Simulation summary

We ran rMS-RPBEl on a Hg dopant on an Al site (Hg<sub>Al</sub>) (site 4 of 6) in IrPtNi<sub>4</sub>Al<sub>6</sub> (P1) (substituted fraction x = 1/18) and found that its density of states within about 0.4 eV of the Fermi level is 0.385 states/eV per atom.
We ran HSE12s on the (11-20) surface of AuInBi (P63mc) (9.0 Å film) (remark: doubtful) and found that its work function is 3.8 eV.
We ran DFT-r2SCAN on a neutral missing Te atom (V<sub>Te</sub>) in HfZrCTe (P6<sub>3</sub>mc) (32-atom simulation cell, with respect to the elemental phases) and found that its defect formation energy is 2.9 eV.
When Mg2SiGeP2As2 (C2) is calculated with DFT-HSE06, the density is 3.318 g/cm³, the mean distance to the nearest neighbour is 2.364 Å, the lattice constant a is 8.233 Å, the lattice constant b is 10.64 Å, the lattice constant c is 5.790 Å and the β of the conventional cell is 134.5 °.
We ran DFT-r2SCAN on BaSiSe<sub>3</sub>(001) surface (C2/m) (10.7 Å thin film) and found that its ionization energy is 5.2 eV.
When a Ta dopant on a Nb site (Ta<sub>Nb</sub>) (8-fold site) in MgTiNb<sub>2</sub>O<sub>8</sub> (C2) (substituted fraction x = 1/4) is calculated with DFT-HSE06, the calculated widest gap near the Fermi level is 4.268 eV and the calculated gap between filled and empty levels is 4.268 eV.
When a Pb dopant on an In site (Pb<sub>In</sub>) in LaZnIn (P6<sub>3</sub>mc) (substituted fraction x = 1/8) is calculated with DFT (LDA), the density of states within about 0.4 eV of the Fermi level is 0.416 states/eV per atom.
We ran DFT-r2SCAN on Y<sub>4</sub>HfC<sub>4</sub>N (I4/m) and found that its volume is 15 Å³/atom.
When LaNiCuAl<sub>2</sub>(100) surface (P4/nmm) (8.4 Å thin film) is calculated with DFT-r2SCAN, the calculated band gap is 0.0 eV.
We ran r²SCAN+SOC on Pd<sub>2</sub>Bi(10-10) surface (P-62m) (13.3 Å thin film) (remark: doubtful: it includes the strain energy of another functional's geometry) and found that its surface energy is 0.8 J/m2.
When CsRbMgCrH<sub>6</sub> (P3m1) is calculated with LAK, the largest spin moment on one atom is 2.033 μB and the energy of mixing from Cs2MgCrH6 and Rb2MgCrH6 in the P-3m1 structure is 3.444 meV/atom.
We ran DFT-PBEsol on Sr<sub>5</sub>Ca (P-62m) and found that its density of states within about 0.4 eV of the Fermi level is 1.605 states/eV per atom, its shear modulus (Hill average) is 7.46 GPa, its Young's modulus (Hill average) is 18.73 GPa, its elastic constant C11 is 23.11 GPa, its elastic constant C12 is 11.17 GPa and its elastic constant C13 is 4.14 GPa.
We ran r²SCAN+SOC on Sr<sub>2</sub>AuAl(11-20) surface (R3m) (6.7 Å thin film) (remark: doubtful: it includes the strain energy of another functional's geometry) and found that its surface energy is 0.7 J/m2.
When Mg<sub>2</sub>ZrRh (P4mm) is calculated with DFT-r2SCAN, the density of states within about 0.4 eV of the Fermi level is 0.636 states/eV per atom.
When the (110) surface of TiIrCoAl (P4mm) (6.4 Å film) is calculated with HSE03 (remark: doubtful: it includes the strain energy of another functional's geometry), the surface energy is 1.9 J/m2.
When Ti2Pd3Ag (P4/mmm) is calculated with EAM (force field) (remark: without LO-TO splitting), the top optical phonon is 251 cm-1.